Computed values

crystal & space group & theory & remark & energy of mixing from Ba2HfSe4 and Sr2HfSe4 in the P21/m structure [meV/atom] \\
\hline
Hf2SrBa3Se8 & No. 6 & r²SCAN & doubtful: the cell and its end members may not have kept one structure & 0.163 \\